1. wurtzite GaN (P63mc), B on Ga's site next to B on Ga's site, charge +1, C1 symmetry, local vibrational mode: the 5th highest of 13 found about its light atoms: r2SCAN meta-GGA (remark: further local modes may be missing; may lie within the host's longitudinal optical band) share of the mode's kinetic energy (on the defect's B with the longer distance to its nearest N) 0.41, share of the mode's kinetic energy (on an N 1.60 Å from the defect's B) 0.11, share of the mode's kinetic energy (on an N 1.65 Å from the defect's B, the higher in share of 2 such) 0.10, share of the mode's kinetic energy (on an N 1.65 Å from the defect's B, the lower in share of 2 such) 0.05, share of the mode's kinetic energy (on an N 1.66 Å from the defect's B) 0.04, angle of the motion from the c axis (for the defect's B with the longer distance to its nearest N) 35 degrees